compound & symmetry & theory & V/N [Å^3/atom] \\
\hline
(H3O)Cl3 & R3m & r2SCAN+rVV10 & 21.8 \\